## Sr2CuH2Se4O12 (P-1)
r2SCAN results
r.m.s. amplitude of vibration of strontium parallel to the a axis at 298 K: 0.106 angstrom
square root of the b-axis mean-square displacement of Sr at 298 K: 0.105 angstrom
Sr c-axis RMS displacement at 298 K: 0.097 angstrom
r.m.s. amplitude of vibration of copper parallel to the a axis at 298 K: 0.073 angstrom
square root of the b-axis mean-square displacement of Cu at 298 K: 0.117 angstrom
Cu c-axis RMS displacement at 298 K: 0.093 angstrom

## AlHo2Si2 (Immm)
r2SCAN results
superconducting gap Δ neglecting 4f magnetic moments: 0.037 meV
London penetration length excluding 4f moments: 57 nm
coherence length ξ neglecting 4f moments: 2200 nm
electronic specific heat coefficient γ including electron-phonon enhancement: 7.3 mJ/(K² mol of formula units)
total density of states at E_F (spin up + spin down): 0.45 per eV per atom
Drude plasma energy: 4.1 eV

## PrB3O6 (C2/c), at 600 K
r2SCAN results
lattice thermal conductivity (κ_l) along [100]: 4.6 W/(m·K)
LTC along the b-axis: 2.1 W/(m·K)
lattice thermal conductivity κ_l in the c direction: 2.1 W/(m·K)

## elpasolite YNaK2F6, hole transport
HSE06 with spin–orbit coupling results
remark: The holes are so heavy that they may hop rather than move in bands, which the calculation assumes
thermopower at 900 K for a doping level of 1e+18 cm⁻³: 903 μV/K
thermopower at 900 K for a doping level of 1e+19 cm⁻³: 704 μV/K
thermopower at 900 K for a doping level of 1e+20 cm⁻³: 506 μV/K
thermopower at 900 K for a doping level of 1e+21 cm⁻³: 307 μV/K

## Au2PdF6 (P-1)
r2SCAN with spin–orbit coupling results
remark: The undoped crystal's own electrons and holes change the coefficient by 10 μV/K or more up to 10²⁰ per cm³ at 600 K and up to 10²¹ at 900 K, and the second set's often at heavier doping and lower temperature too. Those values, of which some even have their sign reversed, hang on the gap, and on giving electrons and holes the same relaxation time. r2SCAN usually makes a gap too narrow. HSE06 gives these bands a gap of 1.90 eV; The holes are so heavy that they may hop rather than move in bands, which the calculation assumes
Seebeck coefficient S (undoped, DOS scattering, 300 K): -725 μV/K
Seebeck coefficient S (undoped, DOS scattering, 600 K): -477 μV/K
Seebeck coefficient S (undoped, DOS scattering, 900 K): -356 μV/K

## h-ScMnO3
r2SCAN+U and HSE06 results
highest polar LO phonon frequency: 789 cm^-1

## potassium tetrahydridozincate (Pnma), hole transport
HSE06 with spin–orbit coupling results
thermopower at 600 K for a doping level of 1e+18 cm⁻³: 717 μV/K
thermopower at 600 K for a doping level of 1e+19 cm⁻³: 519 μV/K
thermopower at 600 K for a doping level of 1e+20 cm⁻³: 322 μV/K
thermopower at 600 K for a doping level of 1e+21 cm⁻³: 135 μV/K

## Hf3GeO8 (I-42m)
r2SCAN results
remark: signs depend on the cell's orientation
piezoelectric tensor component e14: 2.69 C/m²
piezoelectric tensor component e36: 0.74 C/m²

## AuLi3S2 (Ibam)
r2SCAN results
r.m.s. amplitude of vibration of sulfur parallel to the a axis at 298 K: 0.105 angstrom
square root of the b-axis mean-square displacement of S at 298 K: 0.107 angstrom
S c-axis RMS displacement at 298 K: 0.108 angstrom

## Y7LaO12 (C2/c), hole transport
r2SCAN with spin–orbit coupling results
remark: The holes are so heavy that they may hop rather than move in bands, which the calculation assumes
maximum PF/τ at 300 K: 12 ×10¹⁰ W/(m K² s)
maximum PF/τ at 600 K: 15 ×10¹⁰ W/(m K² s)
maximum PF/τ at 900 K: 16 ×10¹⁰ W/(m K² s)

## ReCs3O5 (Cmcm), electrons as charge carriers
HSE06 with spin–orbit coupling results
thermopower at 600 K for a doping level of 1e+18 cm⁻³: -703 μV/K
thermopower at 600 K for a doping level of 1e+19 cm⁻³: -504 μV/K
thermopower at 600 K for a doping level of 1e+20 cm⁻³: -307 μV/K
thermopower at 600 K for a doping level of 1e+21 cm⁻³: -115 μV/K

## AsSe2 (C2)
r2SCAN+rVV10 and r2SCAN results
elastic tensor component C46: -3.7 GPa

## C16H14FeN6S4 (P-1)
HSE06 results
high-frequency relative permittivity: 3.10
optical refractive index: 1.76
refractive index anisotropy (Δn): 0.169
reflectance in the transparent region below the gap: 0.076
high-frequency polarizability α_∞: 47.4 Å³ per formula unit

## BaGeTeO6 (P312), at a temperature of 300 K
r2SCAN results
lattice thermal conductivity κ_L of an individual 100 nm crystallite along the a axis: 7.3 W/(m·K)
intragranular κ_lat along the b axis (grain size 100 nm): 7.3 W/(m·K)
intragranular κ_lat along the c axis (grain size 100 nm): 2.9 W/(m·K)

## Y3Ni4B4C3 (I4/mmm)
r2SCAN results
C c-axis RMS displacement at 298 K: 0.069 angstrom
root mean square atomic displacement (C, ⊥ c, 298 K): 0.070 angstrom

## HZO (I4_1/a), at a temperature of 300 K
r2SCAN results
lattice thermal conductivity (κ_l) along [100]: 3.5 W/(m·K)
LTC along the b-axis: 3.5 W/(m·K)
lattice thermal conductivity κ_l in the c direction: 2.9 W/(m·K)